Calculated properties

At the LAK on r2SCAN geometries level, an In atom (bonded to 5 O at 2.10 to 2.25 Å) in non-crystalline In–Ga–Zn oxide with [In]:[Ga]:[Zn] = 5:1:6 (undefected host, quenched structure no. 2) (remark: such values missed their lab check, which had only other elements; a learned potential made the glass; the sign means little, as η is near 1) shows an indium-115 quadrupolar coupling C_Q of -215 MHz.
At the optB88-vdW//rev-vdW-DF2 level, CF2CO adsorbed on Ru(0001) (remark: the same calculation in rev-vdW-DF2 missed its lab check) shows a binding energy to the surface (negative if bound) of -3.22 eV and a reaction energy of formation from gaseous H$_{2}$O, CH$_{4}$, HF and H$_{2}$ of 3.34 eV.